We ran DFT (r2SCAN) on Ca2Pd2Bi (space group Immm) and found that its heat of formation is -0.79 eV/atom. We ran DFT (r2SCAN) on rhombohedral ZrTi2C2 (space group R-3m) and found that its heat of formation is -0.80 eV/atom. When triclinic AgAsO3 (space group P-1) is calculated with r2SCAN+rVV10, the heat of formation is -0.96 eV/atom. When Y17Bi6SbO36 (space group P1) is calculated with r2SCANh, the heat of formation is -3.03 eV/atom. When monoclinic KPrMo2O8 (space group C2/c) is calculated with HSEsol, the heat of formation is -2.46 eV/atom. When monoclinic CaCu3Mn2Ru2O12 (space group C2/m) is calculated with DFT (r2SCAN), the heat of formation is -1.54 eV/atom. We ran r2SCAN+rVV10 on trigonal GeSb4Se4 (space group P-3m1) and found that its heat of formation is -0.18 eV/atom. When tetragonal Cd4ZnTe5 (space group I-4) is calculated with r2SCAN+rVV10, the heat of formation is -0.52 eV/atom. When tetragonal Bi15InV16O64 (space group I-4m2) is calculated with DFT (r2SCAN), the heat of formation is -2.12 eV/atom. We ran DFT (r2SCAN) on orthorhombic PuOsSi (space group Pnma) and found that its heat of formation is -0.60 eV/atom. When triclinic Na3LiTeO5 (space group P-1) is calculated with r2SCAN+rVV10, the heat of formation is -1.80 eV/atom. When orthorhombic SrCu2Zn3 (space group Cmcm) is calculated with DFT (r2SCAN), the heat of formation is -0.21 eV/atom.